| formula | symmetry | system | method | Δz of surface O (positive away from the slab center) [Å] |
|---|---|---|---|---|
| Ba4P2O(112) surface | I4/mmm, #139 | terminated by a half-occupied layer of O over P | r2SCAN+rVV10 | -0.47 |